Computed values

According to harmonic transition-state theory on r²SCAN+rVV10//rev-vdW-DF2, RhCl(PF3)(a) → Rh(PF3)(a) + Cl(a) on the Rh(100) facet (remark: the same calculation in rev-vdW-DF2 missed its lab check on barriers) has a log10 of the forward rate constant in s⁻¹ (200 °C) of 11.7, a log10 of the forward rate constant in s⁻¹ (300 °C) of 11.8 and a log10 of the forward rate constant in s⁻¹ (400 °C) of 11.9.
At the ωB97M-V/SMD//B3LYP-D4 with 12 explicit outer waters level, the aqueous equilibrium [Ga(H2O)6]³⁺ + C6H18N4 ⇌ [Ga(C6H19N4)(OH)(H2O)2]³⁺ + 3 H2O (ligand, in any protonation state: triethylenetetramine) (remark: this method missed its lab check; the method's mean absolute error on like measurements is 2.5 log units) shows a log10 of the binding constant at 25 °C of 22.2 and a standard Gibbs energy of reaction at 25 °C of -126.8 kJ/mol.
According to ωB97M-V//ωB97X-D3(BJ), gas-phase Sb(N(CH3)2)3 + HCOOH → Sb(N(CH3)2)2(HCOO) + HN(CH3)2 has a reaction enthalpy at 298 K of -52.3 kJ/mol, a Gibbs energy of reaction at 100 °C and 1 bar of -55.3 kJ/mol, a Gibbs energy of reaction at 200 °C and 1 bar of -56.2 kJ/mol, a Gibbs energy of reaction at 300 °C and 1 bar of -57.2 kJ/mol and a Gibbs energy of reaction at 400 °C and 1 bar of -58.1 kJ/mol.
According to DD-r²SCAN, B on C's site next to S on C's site in C (space group Fd-3m) (in its lowest form at each charge) has a relaxation volume (charge +1, Fermi level at the valence band top) of 8.8 Å³, a relaxation volume (charge +1, Fermi level at the conduction band bottom) of 9.7 Å³, a slope of the formation energy with tensile biaxial strain in the (001) plane (charge +1, Fermi level at the valence band top) of -460 meV/%, a slope of the formation energy with tensile strain under uniaxial stress along [110] (charge +1, Fermi level at the valence band top, minimum over orientations) of -233 meV/% and a slope of the formation energy with tensile strain under uniaxial stress along [110] (charge +1, Fermi level at the valence band top, maximum over orientations) of -222 meV/%.
At the rev-vdW-DF2 on r²SCAN+rVV10 geometries level, the reaction Si-C + HBr → Si-Br + H-C of one molecule with one Si-C bond in amorphous SiC:H dielectric whose H atomic fraction is 42% (represented by Si40C44H60) (at one 1.88 Å bond picked for a low transition state, with the attacked Si bonded to 3 C and 1 Si, and the leaving C to 2 H and 2 Si at angles of 111°, 111° and 112° to the bond) (remark: barely checked against measurements; the glass is a bond-switching model; probably about 0.2 eV too low, to judge by coupled cluster on molecules) shows a transition-state energy (relative to the free gas and the empty glass) of 0.52 eV and an activation barrier (from the molecule's lowest state beside the bond) of 0.79 eV.
At the r²SCAN level, an O atom (bonded to 2 In and 1 Ga; 2.76 Å from the defect) at an O vacancy with one H 2.9 Å away (charge -1; as H on metal; the missing O was bonded to 2 Ga and 1 Zn; the metals nearest to the vacant site are In at 2.1 Å, In at 2.1 Å, Zn at 2.2 Å, Zn at 3.3 Å and Ga at 3.4 Å) in amorphous In-Ga-Zn oxide (In:Ga:Zn = 2:1:2) (remark: such values missed their lab check; a learned potential made the glass; it may ionize in a larger cell; metals trap two of the electrons, and in HSE06 such forms are almost never as stable as charge +1; includes a lasting rearrangement of the glass) shows a quadrupole coupling C_Q of ¹⁷O of 5.89 MHz and a field-gradient asymmetry η of 0.32.
According to collision-limit rate theory on ωB97M-V//ωB97X-D3(BJ), the abstraction reaction of Al(CH3CH(CH3)O)(CH3)2 with Br in the gas phase, yielding Al(CH3CH(CH2)O)(CH3)2 and HBr (remark: no saddle was found, and the real rate may be far lower; the pair may be trapped as a complex) has a log10 of an upper bound on the reaction probability per collision (100 °C, high-pressure limit) of -8.6, a log10 of an upper bound on the reaction probability per collision (200 °C, high-pressure limit) of -6.5, a log10 of an upper bound on the reaction probability per collision (300 °C, high-pressure limit) of -5.0 and a log10 of an upper bound on the reaction probability per collision (400 °C, high-pressure limit) of -4.0.
At the HSE06 level, an O vacancy with 2 La occupying the place of 2 neighboring Hf in the interfacial region of amorphous HfO2 on amorphous SiO2 (1.2 Å into the amorphous HfO2 from interface 1) (remark: one site in one model; a nearby site is lower; a lower state of another sort isn't counted; this method missed its lab check) shows a transition level above valence band of amorphous HfO2 (0/-1) of 3.81 eV.